When rhombohedral Ca2AsPS6 in R3, No. 146 ((0001) in-plane biaxial strain of -1%) is calculated with HSE06+D3, the cell length a is 6.501 Å, the cell length c is 20.23 Å, the density ρ is 2.546 g/cc, the average nearest-neighbor distance ⟨dNN⟩ is 2.233 Å, the distance from calcium to the closest atom in its first coordination shell is 2.812 Å and the maximum first-shell bond length around calcium is 2.900 Å.